Si(nPr)(OMe)3 adsorbed on W(110), with half a layer of O in threefold hollows (2×1), coverage 0.59 per nm², intact | rev-vdW-DF2 | min. d(O–W), adsorbate O to surface W 2.41 angstrom